Simulation summary

## LiAgAl₂Se₄ in I4̄, neutral Al vacancy (site 2 of 2), 32 atoms/cell
PBEsol results
remark: doubtful
total magnetization of the cell: 0.260 Bohr magnetons
highest spin magnetic moment among all atomic sites: 0.023 Bohr magnetons

## Rb2NaMnF6 in I4/mmm
DD-RSH-CAM results
theoretical E_LUMO − E_HOMO: 8.700 eV
highest spin magnetic moment among all atomic sites: 3.583 Bohr magnetons

## ordered Mg₀.₅Hg₀.₅Se(110) slab in I4̄2d, 10.6 Å thick film
LAK results
theoretical band gap: 1.93 eV

## CaY₂Te₃ in Immm
r²SCAN results
mean density of states in a window of roughly ±0.2 eV centred on EF: 0.446 states/eV per atom

## Ba₄As₂Se in Fd3̄m
r²SCAN results
mean atomic volume: 45.9 A^3/atom

## InGa3TeSe3 in Cm, sheet, 1 layer
HISS results
average electron effective mass: 0.17 m_e

## Rh₄InSn₆(100) slab in I4̄2m, 10.3 Å thick film
HISS results
remark: doubtful: it includes the strain energy of another functional's geometry
surface energy: 1.40 J/m2

## Cu₂₁SiGe₂ in Immm
HSE06 results
mean atomic volume: 12.2 A^3/atom